DFT results

Calculations on a Ga atom (bonded to 4 O; 2.82 Å from the defect) at an O vacancy (charge 0; the missing O was bonded to 1 In, 2 Ga and 1 Zn; nearest metals In at 1.6 Å, Zn at 2.0 Å, Ga at 2.3 Å, Ga at 2.5 Å and Ga at 2.8 Å) in amorphous InGaZnO4 with r2SCAN meta-GGA (remark: not checked against measurements; a learned potential made the glass; with the core hole its sign may differ) yield a ΔE_B(Ga 1s, initial state) with respect to the pristine-film Ga average of 0.12 eV and a Ga 1s binding energy shift without final-state effects, relative to the same atom in the absence of the defect of 0.17 eV.